1. bare ruthenium(0001), tetrakis(dimethylamido)hafnium adsorbed on a full inhibitor layer of aniline (bound by aniline → C6H6N* + ½ H2; 1.9 per nm²), 1.57 nm² cell, gas at 10 Pa: transition-state theory on r2SCAN+rVV10 (remark: not checked against measurements; with estimated vibrations) log10 of the equilibrium fractional coverage by the intact molecule, ignoring reactions (250 °C) -7.6
2. dried amorphous SiO2, with strained, exposed Si and 1.4 free OH per nm², BCl3 adsorbed, 1.45 nm² cell, gas at 10 Pa: transition-state theory on r2SCAN+rVV10 (remark: not checked against measurements; one patch of a glass that a learned potential made; the slab has a lower form) log10 of the equilibrium fractional coverage by the intact molecule, ignoring reactions (250 °C) -7.8
3. bare W(110), bis(cyclopentadienyl)dihydridomolybdenum adsorbed on a full inhibitor layer of bis(dimethylamino)dimethylsilane (bound by SiMe2(NMe2)2 → SiC4H12N* + C2H6N*; 1.3 per nm²), less one molecule per cell,, 1.48 nm² cell, gas at 10 Pa: transition-state theory on optB88-vdW//r2SCAN+rVV10 (remark: not checked against measurements; with estimated vibrations) log10 of the equilibrium fractional coverage by the intact molecule, ignoring reactions (250 °C) 0.0
4. amorphous HfO2 with 6.7 OH per nm², (cyclopentadienyl)tris(dimethylamido)hafnium adsorbed on a full inhibitor layer of iodoethane (bound by EtI → C2H5* + I*; 1.7 per nm²), 1.19 nm² cell, gas at 10 Pa: transition-state theory on optB88-vdW//r2SCAN+rVV10 (remark: not checked against measurements; one patch of a glass that a learned potential made; with estimated vibrations) log10 of the equilibrium fractional coverage by the intact molecule, ignoring reactions (250 °C) -3.8